Simulation summary

Within r2SCAN, GaSi64 in #215 is found to have a cell volume per atom of 20 A^3/atom.
Within r2SCAN, Ti2TaV2B6 in #65 is found to have a mean Bader atomic volume of titanium of 8.9 Å^3, a mean Bader atomic volume of tantalum of 11.0 Å^3, a mean Bader atomic volume of vanadium of 10.0 Å^3 and a mean Bader atomic volume of boron of 9.4 Å^3.
Pu7AsCl12 in #148 was studied in r2SCAN+U, where its main component V_zz of the EFG tensor at As equals 0.81 ×10²¹ V/m², its asymmetry parameter of the electric field gradient at As equals 0.00, its As quadrupolar coupling magnitude equals 6.09 MHz and its position of the highest-frequency peak in the arsenic NQR spectrum equals 3.05 MHz.
Within r2SCAN+U shifted to the HSE06 gap, NaLi2UCl6 in #146 is found to have a long-wavelength limit of the optical refractive index n_∞ of 1.73, an ε_inf of 3.00, a refractive index at a wavelength of 589 nm of 1.77, a zero-frequency electronic birefringence Δn(0) of 0.009, a birefringence value (Δn) at λ = 589 nm of 0.010 and an Abbe number V_d of 26.
Cs3BaHg2Cl9 in #164 was studied in r2SCAN+rVV10, where its minimum Hg–Cl interatomic distance equals 2.62 Å, its minimum Ba–Cl interatomic distance equals 2.95 Å and its minimum Cs–Cl interatomic distance equals 3.63 Å.
Within r2SCAN, FeZn7 in #225 is found to have a modulus of elasticity in shear of 39.1 GPa, a Young modulus of 104 GPa, a Poisson's ratio σ of 0.33, a ρ of 7.86 g/cm^3, a hydrostatic bulk modulus of 102 GPa and a Ranganathan–Ostoja-Starzewski anisotropy index of 0.53. In the lab, FeZn7 (δ1, P63/mmc) shows a density of 7.25 g/cm³.
Within r2SCAN+U, Ce4MoO10 in #166 is found to have a cell volume per atom of 13 A^3/atom.
Cd(NO3)2·4H2O in #43 was studied in r2SCAN+rVV10, where its E(VB) − E(VB−1) equals 0.00 eV.